## Σ21 (4-21)[11-2] symmetric tilt grain boundary in fcc Cu
DFT-r2SCAN results
minimum Cu-Cu distance: 2.29 Å